Calculated properties

an adlayer of CH on Si/Ti-terminated C54-TiSi2(131) (axes a < b < c), 1.11 nm² cell by RPBE//rev-vdW-DF2 (remark: not checked against measurements; the surface itself rearranges) → average formation energy per adsorbate at a coverage of 10.9 nm⁻², relative to gas-phase CH₄ and H₂ 1.71 eV
IGZO (P2/m, #10), F in an interstitial position, Ga and Zn ordered in rows, charge -1, Cs symmetry by HSE06 at r2SCAN's lattice → F-Ga bond distance at the defect site 1.958 angstrom
alpha-alumina (R3̄c, #167), Sb-on-Al substitution, net spin 1 μB at charge -1 and 0 μB at charge -2 by r2SCAN + one-dimensional multiphonon theory with HSE06 coupling (remark: such values missed their lab check badly, and real capture can be far faster) → direct non-radiative multiphonon capture cross-section for electrons at 300 K, defect initially in charge state -1 3.4e-19 cm²
AlCl(AsH₃)(g) dissociating to AlCl(g) and AsH₃(g) by ωB97M-V//ωB97X-D3(BJ) (remark: not checked against measurements) → ΔE_diss(0 K) 0.07 eV
the reaction AlHBr* → AlBr* + H* on Mo(110) by harmonic transition-state theory on rev-vdW-DF2 (remark: this method missed its lab check on barriers; a bond is so stretched that an adsorbate may be little more than its pieces) → log10 of the forward rate coefficient in s⁻¹ at 200 °C 11.9, log10 of the forward rate coefficient in s⁻¹ at 300 °C 12.1, log10 of the forward rate coefficient in s⁻¹ at 400 °C 12.3
gas-phase dissociative electron attachment e⁻ + TiCl3(SMe) → TiCl3⁻ + SMe by PBE0-D3(BJ)//ωB97X-D3(BJ) (remark: not checked against measurements) → minimum energy thermochemically required for the reaction at 0 K 0.58 eV
isolated neutral Ne–Mn atom pair, lowest electronic state found, spin-unrestricted by scalar-relativistic r2SCAN → spin-squared expectation value ⟨S²⟩ at 2.6 Å 8.78, spin-squared expectation value ⟨S²⟩ at 2.8 Å 8.78, spin-squared expectation value ⟨S²⟩ at 3 Å 8.78, spin-squared expectation value ⟨S²⟩ at 3.25 Å 8.78
hydroxylated monoclinic HfO2(001), with 7.6 bridging OH per nm², C atom (in C8H25HfN4; bonded to 3 H and N; C-N 1.47 Å; one of 2 alike) of reacted Hf(NMe2)4 (turned into C8H25HfN4 (with H from the slab, on Hf and O)), coverage 0.95 per nm² by r2SCAN+rVV10 (remark: other products may be lower) → minimum C–H bond length 1.08 angstrom, max. C-H bond distance 1.10 angstrom, vertical distance above the highest heavy atom of the adsorbate-free surface 1.5 angstrom
MeSH adsorbed on dried amorphous SiO2, with strained, exposed Si and 1.4 free OH per nm², coverage 0.69 per nm², intact by RPBE-D3//r2SCAN+rVV10 (remark: the same calculation in r2SCAN+rVV10 missed its lab check; one small patch, and a learned potential made the glass; the surface is metastable, as it has a lower form) → energy of adsorption, negative when adsorption is favorable -0.87 eV
AlFI2 adsorbed on Al-terminated Al3Ti(110) by RPBE//rev-vdW-DF2 (remark: the same calculation in rev-vdW-DF2 missed its lab check on binding energies) → harmonic Gibbs free energy of adsorption at 10 Pa and 200 °C -0.11 eV, harmonic Gibbs free energy of adsorption at 10 Pa and 300 °C 0.16 eV, harmonic Gibbs free energy of adsorption at 10 Pa and 400 °C 0.44 eV
H-terminated Si(100)-(2×1) (one H per dimer atom), band of the rock of CH3 bonded to Si (the highest in wavenumber of 3 such; 3 modes per cell) at the reacting site after the step Si-H* + SiMe3(NMe2) → Si-SiMe3* + HNMe2, 1.2 nm² cell by PBEsol (remark: not checked against measurements; the product may have lower forms; rough, from few k-points) → infrared intensity per cell, sum of the two in-plane polarizations 260 km/mol
4H-silicon carbide, B-on-Si substitution paired with a N-on-C substitution, 4H polytype, charge 0, C3v symmetry by RPBE at r2SCAN's lattice → ⟨d(B–C)⟩ over 3 C neighbors of the defect B 1.661 angstrom, ⟨d(N–Si)⟩ over 3 Si neighbors of the defect N 1.819 angstrom